When an O atom (bonded to 4 In; 2.86 Å from the defect) at an O vacancy (charge +2; the missing O was bonded to 2 In and 1 Zn; nearest metals Zn at 1.9 Å, In at 1.9 Å, In at 2.3 Å, In at 3.1 Å and In at 3.2 Å) in amorphous InGaZnO_x (In/Ga/Zn molar ratio 4/1/1) is calculated with r²SCAN (remark: such values missed their lab check; a learned potential made the glass), the ¹⁷O NMR quadrupolar coupling parameter C_Q is 2.16 MHz and the ηQ is 0.52.

When an O atom (bonded to 4 Zn; 2.59 Å from the defect) at interstitial H (charge -1; as H on metal; nearest metals Zn at 1.8 Å, Zn at 1.8 Å, Zn at 2.6 Å, Zn at 2.8 Å and Zn at 2.8 Å) in amorphous Ga-Zn mixed oxide with a molar Ga-to-Zn ratio of 1:5 is calculated with LAK on r2SCAN geometries (remark: such values missed their lab check; a learned potential made the glass; usually not the lowest form at this charge), the ¹⁷O NMR quadrupolar coupling parameter C_Q is -1.73 MHz.

When an O atom (bonded to 1 In and 2 Ga; 3.81 Å from the defect) at interstitial H (charge -1; as H on metal; nearest metals Zn at 1.7 Å, Ga at 1.8 Å, In at 2.6 Å, Ga at 3.0 Å and Zn at 3.0 Å) in amorphous InGaZnO_x (In/Ga/Zn molar ratio 2/1/3) is calculated with r²SCAN (remark: such values missed their lab check; a learned potential made the glass; usually not the lowest form at this charge), the ¹⁷O NMR quadrupolar coupling parameter C_Q is 4.59 MHz and the ηQ is 0.20.

When an O atom (of a hydroxyl; neighbours Zn at 1.94 Å (which has 4 O), In at 2.13 Å (3 O); H at 0.979 Å; 0.98 Å from the defect) at interstitial H (charge -1; as a hydroxyl; nearest metals Zn at 2.6 Å, In at 2.7 Å, Ga at 2.8 Å, Zn at 2.8 Å and In at 2.8 Å) in amorphous InGaZnO_x (In/Ga/Zn molar ratio 5/1/6) is calculated with LAK on r2SCAN geometries (remark: such values missed their lab check; a learned potential made the glass; it may ionize in a larger cell; metals trap two of the electrons, and in HSE06 such forms are almost never as stable as charge +1; the sign means little, as η is near 1), the ¹⁷O NMR quadrupolar coupling parameter C_Q is -6.68 MHz and the ηQ is 0.99.

When an O atom (bonded to 3 In and 1 Ga; 3.90 Å from the defect) at an O vacancy (charge +2; the missing O was bonded to 2 In and 1 Ga; nearest metals Ga at 2.0 Å, In at 2.2 Å, In at 2.6 Å, In at 3.0 Å and Ga at 3.4 Å) in amorphous In-Ga mixed oxide with a molar In-to-Ga ratio of 2:1 is calculated with r²SCAN (remark: such values missed their lab check; a learned potential made the glass), the ¹⁷O NMR quadrupolar coupling parameter C_Q is -2.45 MHz and the ηQ is 0.52.

We ran r²SCAN on an O atom (bonded to 2 Ga and 1 Zn; 2.69 Å from the defect) at an O vacancy holding one H (charge +1; as H on metal; the missing O was bonded to 2 Ga and 2 Zn; nearest metals Zn at 1.7 Å, Ga at 1.9 Å, Ga at 2.3 Å, Zn at 2.4 Å and Ga at 3.4 Å) in amorphous InGaZnO_x (In/Ga/Zn molar ratio 1/3/2) (remark: such values missed their lab check; a learned potential made the glass) and found that its ¹⁷O NMR quadrupolar coupling parameter C_Q is 4.32 MHz and its ηQ is 0.84.

We ran r²SCAN on an O atom (bonded to 3 Ga at 1.83 to 2.08 Å) in amorphous Ga-Zn mixed oxide with a molar Ga-to-Zn ratio of 1:1 (defect-free quenched configuration #8) (remark: such values missed their lab check; a learned potential made the glass) and found that its ¹⁷O NMR quadrupolar coupling parameter C_Q is 4.47 MHz and its ηQ is 0.42.

When an O atom (bonded to 1 In and 3 Ga at 1.97 to 2.28 Å) in amorphous In-Ga mixed oxide with a molar In-to-Ga ratio of 1:1 (defect-free quenched configuration #6) is calculated with HSE06 on r2SCAN geometries (remark: such values missed their lab check; a learned potential made the glass), the ¹⁷O NMR quadrupolar coupling parameter C_Q is 3.88 MHz.